DFT results

1. [VO2Cl(H2O)3] species in an aqueous medium, singlet state, octahedral geometry: B3LYP-D4/C-PCM with 12 explicit outer waters mean V–Cl bond distance 2.392 Å, average V=O bond length 1.617 Å, mean V–O(H2O) bond length 2.177 Å, number of H-bonds donated by the solute to the outer waters 5, count of accepted hydrogen bonds from outer-sphere water 4